First-principles data

OH-terminated amorphous Al2O3 (7.2 OH nm⁻²), intact adsorbed ClF3, adsorbed at a surface density of 0.90 × 10¹⁴ per cm²; r2SCAN on r2SCAN+rVV10 geometries (remark: one small patch, and a learned potential made the glass; the surface is metastable, as it has a lower form; at best metastable, as a reacted form is lower); adsorbate-induced vacuum level shift relative to the adsorbate-free surface -0.17 eV